HSE06 on r2SCAN geometries gives an In atom (bonded to 5 O and 1 H; to 6 O without the defect; 2.18 Å from the defect) at an O vacancy holding two H (charge 0; as two H on metals; the missing O was bonded to 2 In and 2 Ga; nearest metals Ga at 1.7 Å, Ga at 2.2 Å, In at 2.4 Å, In at 2.4 Å and Zn at 3.6 Å) in amorphous oxide with a metal composition of In:Ga:Zn = 4:2:3 (remark: such values missed their lab check, which had only other elements; a learned potential made the glass; the sign means little, as η is near 1) an indium-115 quadrupolar coupling C_Q of 142 MHz.

LAK on r2SCAN geometries gives an In atom (bonded to 6 O at 2.12 to 2.36 Å) in amorphous oxide with a metal composition of In:Ga:Zn = 5:1:6 (pristine structure from quench run 4) (remark: such values missed their lab check, which had only other elements; a learned potential made the glass; the sign means little, as η is near 1) an indium-115 quadrupolar coupling C_Q of -171 MHz.

HSE06 on r2SCAN geometries predicts that an In atom (bonded to 5 O at 2.03 to 2.40 Å) in amorphous indium-zinc oxide (1:1 In:Zn) (pristine structure from quench run 2) (remark: such values missed their lab check, which had only other elements; a learned potential made the glass) has an indium-115 quadrupolar coupling C_Q of 243 MHz.

HSE06 on r2SCAN geometries gives an In atom (bonded to 6 O; 3.99 Å from the defect) at interstitial H (charge -1; as a hydroxyl; nearest metals In at 2.7 Å, In at 2.8 Å, In at 2.8 Å, In at 2.8 Å and In at 2.9 Å) in amorphous indium-zinc oxide (5:1 In:Zn) (remark: such values missed their lab check, which had only other elements; a learned potential made the glass; metals trap two of the electrons, and in HSE06 such forms are almost never as stable as charge +1; includes a lasting rearrangement of the glass) an indium-115 quadrupolar coupling C_Q of -182 MHz.